Mo<sub>2</sub>Ni<sub>3</sub>Ir<sub>4</sub> [C2/m] was studied in r²SCAN, where its principal EFG component V<sub>zz</sub> at the Mo site equals 3.19 ×10²¹ V/m², its Mo quadrupolar asymmetry parameter η<sub>Q</sub> equals 0.80, its size of the Mo NMR quadrupolar coupling C<sub>Q</sub> equals 1.70 MHz and its highest Mo NQR frequency equals 0.464 MHz.

FrH<sub>2</sub>Cl<sub>3</sub> [C2/c] was studied in r2SCAN+rVV10, where its principal EFG component V<sub>zz</sub> at the Fr site equals 10.8 ×10²¹ V/m², its Fr quadrupolar asymmetry parameter η<sub>Q</sub> equals 0.33, its principal EFG component V<sub>zz</sub> at the H site equals 1.16 ×10²¹ V/m², its H quadrupolar asymmetry parameter η<sub>Q</sub> equals 0.04, its size of the H NMR quadrupolar coupling C<sub>Q</sub> equals 0.080 MHz and its highest H NQR frequency equals 0.061 MHz.

Ba<sub>3</sub>Ni<sub>2</sub>Sb<sub>4</sub> [C2/m] was studied in r2SCAN+rVV10, where its principal EFG component V<sub>zz</sub> at the Ni site equals 3.39 ×10²¹ V/m², its Ni quadrupolar asymmetry parameter η<sub>Q</sub> equals 0.36, its size of the Ni NMR quadrupolar coupling C<sub>Q</sub> equals 13.3 MHz and its highest Ni NQR frequency equals 6.79 MHz.

C2H8N10O4 [P21/c] was studied in r2SCAN+rVV10, where its principal EFG component V<sub>zz</sub> at the C site equals 1.33 ×10²¹ V/m² and its C quadrupolar asymmetry parameter η<sub>Q</sub> equals 0.66.

Within r²SCAN, Zr<sub>3</sub>RuRh<sub>2</sub> [P4/mmm] is found to have a principal EFG component V<sub>zz</sub> at the Ru site of 1.29 ×10²¹ V/m², a Ru quadrupolar asymmetry parameter η<sub>Q</sub> of 0.00, a size of the Ru NMR quadrupolar coupling C<sub>Q</sub> of 14.4 MHz, a highest Ru NQR frequency of 4.32 MHz, a principal EFG component V<sub>zz</sub> at the Rh site of -0.68 ×10²¹ V/m² and a Rh quadrupolar asymmetry parameter η<sub>Q</sub> of 0.00.

Within r2SCAN+rVV10, Cs<sub>3</sub>K<sub>3</sub>CaI<sub>8</sub> [R-3m] is found to have a principal EFG component V<sub>zz</sub> at the Cs site of -5.40 ×10²¹ V/m², a Cs quadrupolar asymmetry parameter η<sub>Q</sub> of 0.28, a size of the Cs NMR quadrupolar coupling C<sub>Q</sub> of 0.448 MHz, a highest Cs NQR frequency of 0.095 MHz, a principal EFG component V<sub>zz</sub> at the K site of 0.65 ×10²¹ V/m² and a K quadrupolar asymmetry parameter η<sub>Q</sub> of 0.37.

Within r2SCAN+rVV10, C9H20ClO3PV [P-1] is found to have a principal EFG component V<sub>zz</sub> at the V site of 5.45 ×10²¹ V/m², a V quadrupolar asymmetry parameter η<sub>Q</sub> of 0.07, a size of the V NMR quadrupolar coupling C<sub>Q</sub> of 6.85 MHz, a highest V NQR frequency of 1.47 MHz, a principal EFG component V<sub>zz</sub> at the P site of 4.34 ×10²¹ V/m² and a P quadrupolar asymmetry parameter η<sub>Q</sub> of 0.25.

Within r²SCAN, SrAg3Ti4O12 [Im-3] is found to have a principal EFG component V<sub>zz</sub> at the Ag site of -3.40 ×10²¹ V/m², an Ag quadrupolar asymmetry parameter η<sub>Q</sub> of 0.30, a principal EFG component V<sub>zz</sub> at the Sr site of 0.00 ×10²¹ V/m², a principal EFG component V<sub>zz</sub> at the Ti site of -1.05 ×10²¹ V/m², a Ti quadrupolar asymmetry parameter η<sub>Q</sub> of 0.00 and a size of the Ti NMR quadrupolar coupling C<sub>Q</sub> of 6.29 MHz.

Within r2SCAN+rVV10, In2Se [I41/amd] is found to have a principal EFG component V<sub>zz</sub> at the In site of -12.9 ×10²¹ V/m², an In quadrupolar asymmetry parameter η<sub>Q</sub> of 0.16, a size of the In NMR quadrupolar coupling C<sub>Q</sub> of 242 MHz, a highest In NQR frequency of 40.2 MHz, a principal EFG component V<sub>zz</sub> at the Se site of 6.92 ×10²¹ V/m² and a Se quadrupolar asymmetry parameter η<sub>Q</sub> of 0.00.

BaAg<sub>2</sub>SnF<sub>8</sub> [P2/m] was studied in r²SCAN, where its principal EFG component V<sub>zz</sub> at the Ag site equals 10.6 ×10²¹ V/m², its Ag quadrupolar asymmetry parameter η<sub>Q</sub> equals 0.21, its principal EFG component V<sub>zz</sub> at the Ba site equals -15.3 ×10²¹ V/m², its Ba quadrupolar asymmetry parameter η<sub>Q</sub> equals 0.52, its size of the Ba NMR quadrupolar coupling C<sub>Q</sub> equals 87.3 MHz and its highest Ba NQR frequency equals 45.6 MHz.

Within r²SCAN, Rb<sub>2</sub>BaZn<sub>2</sub>O<sub>4</sub> [C2/m] is found to have a principal EFG component V<sub>zz</sub> at the Rb site of 8.86 ×10²¹ V/m², a Rb quadrupolar asymmetry parameter η<sub>Q</sub> of 0.73, a size of the Rb NMR quadrupolar coupling C<sub>Q</sub> of 28.6 MHz, a highest Rb NQR frequency of 15.5 MHz, a principal EFG component V<sub>zz</sub> at the Ba site of 20.9 ×10²¹ V/m² and a Ba quadrupolar asymmetry parameter η<sub>Q</sub> of 0.97.

YbNiGa<sub>2</sub> [Cmcm] was studied in r²SCAN, where its principal EFG component V<sub>zz</sub> at the Ni site equals -2.03 ×10²¹ V/m², its Ni quadrupolar asymmetry parameter η<sub>Q</sub> equals 0.14, its size of the Ni NMR quadrupolar coupling C<sub>Q</sub> equals 7.95 MHz, its highest Ni NQR frequency equals 3.99 MHz, its principal EFG component V<sub>zz</sub> at the Ga site equals 6.65 ×10²¹ V/m² and its Ga quadrupolar asymmetry parameter η<sub>Q</sub> equals 0.20.